β-Si3N4 (P63/m), C on N's site next to interstitial O, charge +2, spin 1/2, on the N site with 3 Si at a mean 1.73 Å, about C1 symmetry, nucleus: Si with 3 N at 1.67 to 1.70 Å and 1 O at 1.78 Å, 2.62 Å from the atom with the most spin | hybrid DFT (HSE06) (remark: the isotropic part lacks core polarization) | principal ²⁹Si hyperfine value (smallest in size): -28.3 MHz | principal ²⁹Si hyperfine value (middle in size): -28.8 MHz | principal ²⁹Si hyperfine value (largest in size): -36.8 MHz
SiO2(0001) (α-quartz, 9.7 geminal SiOH/nm²), ordered monolayer of the silanetriol C11H26O3Si (O-H* + R-Si(OH)3 → O-Si(OH)2R* + H2O, R = undecyl), 4.87 molecules per nm², 1 per cell | rev-vdW-DF2 (remark: this kind of calculation missed its lab check; the silanes aren't cross-linked; includes a rearrangement of the surface) | monolayer thickness (from the uncoated surface's top atom to the molecules', not counting H): 13.6 Å
non-crystalline In-Ga oxide of metal composition In:Ga = 1:1, O atom (of a hydroxyl; neighbours In at 2.13 Å (which has 6 O), In at 2.13 Å (5 O); H at 0.982 Å; 0.98 Å from the defect) at interstitial H (charge +1; as a hydroxyl; nearest metals Ga at 2.4 Å, In at 2.7 Å, In at 2.8 Å, Ga at 3.1 Å and Ga at 3.3 Å) | LAK ΔSCF on r²SCAN geometries (remark: a learned potential made the glass; without the cell's charged background, about 0.2 eV higher per unit of positive charge) | core-level O 1s binding-energy shift (relative to its element's mean in the defect-free film): 1.17 eV
Cl_O defect in amorphous In2O3, at an O site originally bonded to In at 2.09 Å, In at 2.14 Å, In at 2.21 Å, In at 2.27 Å | HSE06 (relaxed in HSE06) (remark: a learned potential made the glass; not checked against measurements; one site in one model; includes a lasting rearrangement of the glass; a lower form of another sort isn't counted) | transition level below conduction band (+1/-1): -0.84 eV
amorphous InGaZnO4 (cooled at 270 K/ps), O atom (bonded to 1 In, 1 Ga and 2 Zn at 1.89 to 2.17 Å), defect-free, quenched sample 1 | HSE06 on r²SCAN geometries (remark: such values missed their lab check; a learned potential made the glass) | quadrupole coupling C_Q of ¹⁷O: -2.36 MHz
[Ru(HO2)(OH)(H2O)4]+ in water, octahedral, doublet, ligand bound by 1 O, protonated at O; ligand, in any protonation state: peroxide | B3LYP-D4/C-PCM with no outer waters | bond length from Ru to the ligand's O: 1.914 Å | bond length from Ru to hydroxide: 1.940 Å | shortest bond length from Ru to water: 2.106 Å | longest bond length from Ru to water: 2.158 Å
CoSi (P213, No. 198), interstitial silicon, in an open site, not as a dumbbell, lowest such form found | RPBE + dilute-defect thermodynamics with r²SCAN vibrations (remark: not checked against measurements; the vibrations' electronic state is unsure) | log10 of the equilibrium concentration per lattice site at 400 °C (stoichiometric crystal): -43.1 | log10 of the equilibrium concentration per lattice site at 400 °C (0.2 at.% excess Co): -45.9 | log10 of the equilibrium concentration per lattice site at 400 °C (0.2 at.% excess Si): -37.6
W(110) (clean surface), surface W atom (bonded to H and 10 W, and to C and Al of the adsorbate; 0.1 Å above the adsorbate-free surface's top heavy atom) beside reacted AlEt3 (split into C2H5Al (on W) and 2 × C2H5 (on W)), coverage 0.88 per nm² | r²SCAN on r²SCAN+rVV10 geometries (remark: other products may be lower) | Bader charge of W (ground state): 0.12 e | Bader charge of W (with the core hole, counting its charge): -0.49 e